First-principles data

We ran rev-vdW-DF2 on molybdenum sulfide (Mo4S3) (space group R-3m) and found that its ΔEf is -0.20 eV/atom.
We ran rev-vdW-DF2 on PdPbS2Te (space group C2/m) and found that its ΔEf is -0.31 eV/atom.
When H4PbNCl3 (space group R3) is calculated with PET-MAD-S 1.6+D3(BJ) (machine-learned potential), the ΔEf is -0.90 eV/atom.
We ran BLYP on Y2CN2O2 (space group P63/mmc) (remark: doubtful: it includes the strain energy of another functional's geometry) and found that its ΔEf is -2.45 eV/atom.
When vanadium manganese gallium carbide (VMnGaC) (space group P63mc) is calculated with OFR2 (remark: doubtful: it includes the strain energy of another functional's geometry), the ΔEf is -0.39 eV/atom.
When intermetallic TaVCo (space group P4/nbm) is calculated with optPBE-vdW (remark: doubtful: it includes the strain energy of another functional's geometry), the ΔEf is -0.14 eV/atom.
We ran r²SCAN-L on intermetallic LiIrNiGa (space group F-43m) and found that its ΔEf is -0.38 eV/atom.
We ran MACE-MPA-0 (machine-learned potential) on strontium tantalum antimonide (SrTaSb2) (space group R-3m) and found that its ΔEf is -0.29 eV/atom.
When AlIn5P4Sb2 (space group Cm) is calculated with MACE-MPA-0 (machine-learned potential), the ΔEf is -0.21 eV/atom.
We ran TM on MgBeSnPbAs4 (space group C2) (ordered, space group C2) (remark: doubtful: it includes the strain energy of another functional's geometry) and found that its ΔEf is -0.11 eV/atom.
We ran DFT-HSE06 on beryllium mercury sulfide (Be3HgS4) (space group P-43m) and found that its ΔEf is -0.82 eV/atom.
When Cs6H2ClF3 (space group Cm) is calculated with SevenNet-0 (machine-learned potential), the ΔEf is -1.70 eV/atom.
We ran OFR2 on Pb7Si2C3 (space group Cm) (remark: doubtful: it includes the strain energy of another functional's geometry) and found that its ΔEf is 0.90 eV/atom.
We ran PET-OMAD-S (machine-learned potential) on Ge3SnSe2Te2 (space group P4/mmm) and found that its ΔEf is -0.15 eV/atom.
We ran SevenNet-0 (machine-learned potential) on Mn3NiSi4 (space group R3) and found that its ΔEf is -0.50 eV/atom.
When Bi2S2Se (space group Immm) is calculated with revTPSS (remark: doubtful: it includes the strain energy of another functional's geometry), the ΔEf is -0.34 eV/atom.